Simulation summary

ZnTe (F-43m) with Br on 3.12% of the Te sites (5.6×10²⁰ cm⁻³) (periodic array of neutral dopants, at the undoped r2SCAN+rVV10 lattice, no spin-orbit coupling) was studied in HSE06 on r2SCAN geometries (remark: this method missed its lab check; the Fermi level is uncertain; the sampled k-points may miss some valleys), where its Fermi level position with respect to the valence band edge (EF − Ev) equals 2.893 eV and its upward shift of the absorption onset energy equals 0.676 eV. Re on the Al site in YAG (YAG) (space group #230) (16a site, CN = 6 (O), d_avg = 1.92 Å) was studied in DFT (r2SCAN), where its Bader charge on Re for defect charge state q = -2 equals 0.99 e. Within DFT (r2SCAN), an O atom (bonded to 3 Ga; 2.63 Å from the defect) at interstitial H (charge -1; as H on metal; nearest metals Ga at 1.6 Å, Ga at 2.3 Å, Ga at 2.6 Å, Ga at 3.0 Å and Ga at 3.2 Å) in amorphous Ga-Zn-O with Ga:Zn = 5:1 (remark: not checked against measurements; a learned potential made the glass; usually not the lowest form at this charge; without the cell's charged background, about 0.2 eV higher per unit of positive charge; with the core hole its sign may differ) is found to have an O 1s binding energy shift in the initial-state approximation, relative to the O mean in the pristine film of 0.24 eV and a ΔEB(O 1s, initial state) with respect to the same site in the defect-free cell of -0.12 eV. An added F atom (bonded to 3 In at 2.30 to 2.35 Å; 3.3 Å into the amorphous In2O3 from the interface) at an O vacancy with added 2 F (charge 0; 5.5 Å into the amorphous In2O3 from the interface) in a stack of non-crystalline HfO2 layer over a non-crystalline In2O3 underlayer was studied in hybrid DFT (HSE06) (remark: one small model of the interface; includes a wider rearrangement of the stack), where its F IAO charge (ground state) equals -0.54 e. The band of the Al-O stretch of OH bonded to two Al and Hf (one mode per cell) at the reacting site before the step O-HfCl3* + H2O → O-HfCl2(OH)* + HCl (earlier: HfCl4 binds at O-H and loses Cl as HCl) on hydroxylated α-Al2O3(0001) surface with 15.3 bridging OH groups per nm² (1.4 nm² surface cell) was studied in r2SCAN+rVV10 (remark: not checked against measurements; less sure, as it couples to atoms that were held), where its infrared band strength per cell for out-of-plane polarisation equals 12 km/mol. Within rev-vdW-DF2//r2SCAN+rVV10, initially clean Mo(100) after adsorption of 2.5 F atoms per nm² (0.79 nm² supercell) (remark: r2SCAN+rVV10 missed its lab check on level shifts; r2SCAN+rVV10's magnetism here may be an artefact) is found to have a work function change relative to the unmodified surface of 0.42 eV. Within r2SCAN+rVV10, a surface Ru atom (bonded to 9 Ru, and to P of the adsorbate; 1.1 Å below the adsorbate-free surface's top heavy atom) beside intact adsorbed PCl3 on Ru(0001)-(2×2) with 0.25 ML of O in hcp sites (adsorbate coverage of 0.99 per nm²) (remark: at best metastable, as a reacted form is lower) is found to have a min. Ru-Ru bond distance of 2.66 Å, a longest Ru–Ru bond of 2.71 Å and a distance from surface Ru to the bonded P atom of the adsorbate of 2.22 Å. Within r2SCAN+rVV10, vacancy-compensated Ho-doped Pca2₁ ZrO2, Ho on 12.5% of cation sites and vacancies on 3.12% of O sites (relaxed lattice parameters and positions (zero stress), one Zr28Ho4O62 SQS, no configurational averaging) (remark: a more distorted form of the stress-free polar phase is lower) is found to have a density ρ of 6.288 g cm⁻³ and an effective frequency of the polar phonons of 288 cm-1. Palladium impurity atoms dissolved in ruthenium monosilicide (space group #221) (chemical potentials bounded by the elemental phases or spontaneous vacancy formation, competing compounds not considered) was studied in PBEsol on r2SCAN geometries (remark: not checked against measurements), where its equilibrium interstitial diffusion activation energy Q in the Ru-rich limit, measured from its lowest-energy site equals 6.99 eV and its equilibrium interstitial diffusion activation energy Q in the Si-rich limit, measured from its lowest-energy site equals 7.91 eV. Within harmonic transition-state theory on optB88-vdW//rev-vdW-DF2, the reaction Rh(hfac)(CO)2* + O* → Rh(CO)2* + CF3C(O)2CHC(CF3)O* on Rh(111) (hfac: hexafluoroacetylacetonate) (remark: the same calculation in rev-vdW-DF2 missed its lab check on barriers; a ligand is bound by another atom than usual; the saddle is only one stage's, and another may be higher; DFT didn't follow the whole path) is found to have a log10 of the reverse rate coefficient in s⁻¹ per surface site at 300 °C, for unit coverages of the reacting species of 10.2. Within DFT (r2SCAN), a C–Ti defect pair (C_O–Ti_Ga) in monoclinic gallium oxide (charge state -1, O site with 4 Ga neighbours at 1.87–2.07 Å and Ga site with 6 O neighbours at 1.94–2.07 Å) is found to have an avg. Bader charge (2 O sites, 2.2 Å from defect center) of -1.29 e, a Bader effective charge of an individual Ga atom at a distance of 2.3 Å from the defect center of 1.84 e, a Bader effective charge of an individual O atom at a distance of 2.3 Å from the defect center of -1.29 e, a Bader effective charge of an individual Ga atom at a distance of 2.4 Å from the defect center of 1.81 e, a Bader effective charge of an individual O atom at a distance of 2.5 Å from the defect center of -1.31 e and a Bader effective charge of an individual Ga atom at a distance of 2.6 Å from the defect center of 1.70 e. Within r2SCAN+rVV10, the etch step (*Ge)2(*SiH)Ge• + CH3Cl(g) → (*Ge)2(*SiH)GeCl + CH3(g) (the dangling bond taking Cl from CH3Cl) on Si0.5Ge0.5(100)-2×1 with one H saturating the dangling bond of each dimer atom (cell area 1.22 nm²) (remark: one random arrangement of the alloy) is found to have a length of the newly formed Ge–Cl bond in the product of 2.19 Å. Within r2SCAN+rVV10, Ti:HfO2 in the non-polar Pbcn phase, 12.5% Ti on cation sites (-2% biaxial strain relative to the polar phase's (001) plane, lowest-energy orientation for this phase, one Hf28Ti4O64 SQS cell) is found to have a Bader charge of Ti (average) of 2.38 e, a Bader charge of Hf (average) of 2.74 e and a Bader charge of O (average) of -1.35 e. the product complex of the gas-phase protolysis Ni(Me-amd)2 + HCOOH → Ni(Me-amd)(HCOO) + HMe-amd (singlet; HMe-amd: N,N'-dimethylacetamidine, Me-amd: N,N'-dimethylacetamidinate) was studied in PW6B95-D3(BJ)//ωB97X-D3(BJ) (remark: not checked against measurements), where its H_rel (298 K, separated reactants as zero) equals -111.8 kJ mol⁻¹. Within RPBE//r2SCAN+rVV10, the reaction N(surface) + 3 HBr(g) → 3 Br(surface) + NH3(g) on initially bare GaN(10-10), after replacing 1.0 N per nm² by 3 Br each (0.99 nm² cell) (remark: not checked against measurements) is found to have a mean reaction energy between zero coverage and this coverage of -3.46 eV. one H atom on free-standing graphene with a two-atom vacancy was studied in RPBE-D3(0) on r2SCAN+rVV10 geometries (remark: barely checked against measurements), where its E_ads at the preferred site (vs. isolated atom, > 0 if bound) equals 2.03 eV. the first intermediate in the aqueous cleavage of the Si-H bond of SiF3-H by F⁻ with NH4⁺ (3 further explicit waters, etchant at 1 mol/L, its parts already together, associative path; at this point: adduct) was studied in ωB97M-V/SMD//B3LYP-D4, where its Wiberg bond order between the central Si and the leaving H equals 0.84, its IAO-derived charge of the silicon center equals 1.80 e and its leaving H atom charge (IAO) equals -0.23 e. Within LC-ωPBE-D3(BJ)/SMD//B3LYP-D4, the Si(NH2)2F-N(SiH3)2 + N(CH3)4⁺/OH⁻ reaction in water (Si–N cleavage, silicon nitride cluster model) (microsolvated by 3 additional H2O, c(preassociated etchant) = 1 mol/L, associative path) (remark: this method missed its lab check) is found to have a Gibbs free energy of the reactant complex relative to the separated reactants at 25 °C of 32.7 kJ mol⁻¹, a Gibbs free energy difference ΔG at 25 °C of transition state 1 (Si-O formation accompanied by H transfer) with respect to the sum of the isolated reactants of 46.9 kJ mol⁻¹, a Gibbs free energy of the intermediate (adduct) relative to the separated reactants at 25 °C of -11.6 kJ mol⁻¹, a Gibbs free energy of TS2 (Si–N bond cleavage with H transfer) relative to the separated reactants at 25 °C of 47.2 kJ mol⁻¹ and a G(product complex) − G(separated reactants) at 25 °C of -26.9 kJ mol⁻¹. An I atom (in I3Ti; bonded to Ti) of reacted TiI4 (split into I3Ti (on Co and Si) and I (on Co and Si)) on bare CoSi2(111), ending in a Si-Co-Si trilayer (coverage 0.91 per nm²) was studied in r2SCAN+rVV10 (remark: other products may be lower), where its length of the I–Ti bond equals 2.63 Å and its height z (z = 0 at the top heavy atom of the adsorbate-free surface) equals 3.4 Å. the CO⁺ + Mn(CO)3 + 2e⁻ fragmentation channel of gas-phase Mn(CO)4 under electron impact was studied in CCSD(T)//ωB97X-D3(BJ) (remark: not checked against measurements; some of this molecule's thresholds have a large triples correction; a ground state's spin is unsure; spin-contaminated), where its thermodynamic threshold (T = 0 K) equals 15.46 eV. solid Os(cod)(acac)2 (molecular crystal, P21/c symmetry, primitive-cell Z = 4, hypothetical structure with the Ru analogue as template) was studied in rev-vdW-DF2, where its d_avg(Os–O) equals 2.084 Å, its d_avg(Os–C) equals 2.157 Å, its shortest non-bonded O...H distance between molecules equals 2.35 Å, its shortest intermolecular d(H···H) equals 2.13 Å and its shortest non-bonded C...H distance between molecules equals 2.77 Å. CH3C(CH2)CH3 adsorbed on η2-CuAl(001) terminated by Al and Cu (axes b < c < a) was studied in r2SCAN+rVV10//rev-vdW-DF2 (remark: the same calculation in rev-vdW-DF2 missed its lab check), where its Ead (negative = bound) equals -1.10 eV and its ΔEf [CH4(g)/H2(g) reference] equals 2.60 eV. The band of the symmetric Ir-N stretch of N bonded to two C and two Ir (mixed with the torsion of CH3 bonded to N; motion of the slab's own bonds; one mode per cell) at the reacting site after the step SiMe3* → SiMe2* + Me* (earlier: SiMe3(NMe2) dissociates at its bond to NMe2) on clean Ir(111) surface (1.0 nm² surface cell) was studied in r2SCAN+rVV10 (remark: the product may have lower forms), where its d_avg of the bonds involved in the stretching mode equals 2.127 Å, its Cartesian harmonic force constant k coupling the two atoms along their bond equals 5.3 eV/Å² and its assigned motion's contribution to the vibrational band equals 41 %. Experimentally, InP (F-43m) has a defect level above the valence band of 0.48 eV (for Ni, first acceptor, isolated substitutional, DLTS). Within DD-r2SCAN, Ni on the In site in indium phosphide (μ_tot(q = 0) = 3 μB, μ_tot(q = -1) = 2 μB) is found to have a (-/0) acceptor level above the valence band of 0.36 eV and a (-/0) acceptor level below the conduction band of 1.12 eV. Within DFT (r2SCAN), a B–B defect pair (B_C–B_Si) in 4H-silicon carbide (4H structure, net charge 0, Cs-symmetric geometry) is found to have a ⟨d(B–C)⟩ over 3 C neighbours of the defect B closest to C of 1.642 Å, a ⟨d(B–Si)⟩ over 3 Si neighbours of the defect B closest to Si of 1.922 Å and a total spin moment m_spin of 0 μ_B. Within RPBE on r2SCAN+rVV10 geometries, a shorted capacitor of tetragonal (P4mm) KNbO3 (001) between VN(001) electrodes (17 cation planes thick, ending in KO, rock-salt VN strained to fit the film, started as one domain, polarity named as it started) (remark: not checked against measurements; the film split into two opposed domains, so its polarization and field are only means; carriers spilled into the film in r2SCAN+rVV10, so barriers and fields reflect a pinned band edge, not the interface; rough, as the potential in the film isn't linear) is found to have an Ez in the film (+z along the out-of-plane polarization) of -0.1 MV/cm. the gas-phase oxidative addition of H2S to MoCl4 to form MoH(SH)Cl4 was studied in CCSD(T)//ωB97X-D3(BJ) (remark: the same calculation in ωB97M-V missed its lab check on activation energies; its basis overbinds saddles with such heavy atoms, so the barrier is probably too low), where its TS enthalpy relative to isolated reactants (triplet surface, T = 298 K) equals 223.7 kJ mol⁻¹. InAlP2:Sn (P-4m2, 12.5% of In sites, [Sn] = 1.4×10²¹ cm⁻³) (ordered alloy, neutral dopants in a periodic supercell, undoped r2SCAN lattice parameters, without SOC) was studied in DFT (r2SCAN) (remark: the same calculation in HSE06 missed its lab check), where its electron optical mass parallel to c for the rigid-band host at equal carrier concentration equals 0.370 mₑ and its basal-plane (⊥ c) electron conductivity mass of the pristine host under equivalent rigid-band n-type doping equals 0.497 mₑ. Pt on Sc's site in ScAl7N8 (space group Cm) (an ordered alloy) was studied in DD-RSH-CAM, where its r_min(Pt–N), charge state q = +3 equals 1.89 Å, its displacement of Pt from the lattice site in charge state +3 equals 0.09 Å, its r_min(Pt–N), charge state q = +2 equals 1.95 Å, its displacement of Pt from the lattice site in charge state +2 equals 0.11 Å, its r_min(Pt–N), charge state q = +1 equals 1.99 Å and its displacement of Pt from the lattice site in charge state +1 equals 0.05 Å. Within r2SCAN on r2SCAN+rVV10 geometries, a surface F atom (bonded to Hf, and to Hf of the adsorbate; 0.5 Å above the adsorbate-free surface's top heavy atom) beside intact adsorbed HfCp(NMe2)3 on monoclinic HfO2(-111) fluorinated to 18.3 F atoms/nm² (adsorbate coverage of 0.76 per nm²) (remark: the surface is metastable, as it has a lower form; a bond of the surface opens) is found to have a Bader effective charge of fluorine in the ground state of -0.75 e and a QTAIM charge of F in the presence of the core hole, including the hole's charge of -0.02 e. A Ge–O defect pair (Ge_C–O_C) in diamond (carbon) (q = +1, S = 1/2, approximate Cs symmetry) was studied in PBEsol on HSE06 geometries, where its net spin magnetization summed over all C sites equals 0.90 electrons, its net spin magnetization summed over all Ge sites equals 0.01 electrons and its net spin magnetization summed over all O sites equals 0.09 electrons. An ordered monolayer of the sulfonic acid C10H5F17O3S (R-SO3H → RSO3* + ½ H2, R = 1H,1H,2H,2H-perfluorodecyl) on bare Cu(100) (2.25 molecules per nm², 1 per cell) was studied in rev-vdW-DF2 (remark: this kind of calculation missed its lab check; such tilts were far too large), where its chain tilt θt away from the perpendicular to the surface equals 57 deg.